DFT results

DFT-PBEsol run on aluminum indium gallium oxide AlIn2GaO6 in R3, no. 146 finished: volume per atom = 10.9 Å³ per atom
MACE-MPA-0 (machine-learned potential) run on Ta2W3Ge2Si8 in Fmm2, no. 42, +2% biaxial strain in the (001) plane finished: strain energy = 15.96 meV atom⁻¹, average of the two in-plane principal stresses (tension taken as positive) = 8.604 GPa
DFT-PBE run on BeZnSeTe in P3m1, no. 156 finished: bulk elastic modulus = 56 GPa
DFT-PBEsol run on double perovskite Ba2CaTeO6 (remark: doubtful) finished: orientationally averaged effective hole mass (harmonic average) = 1.443 m₀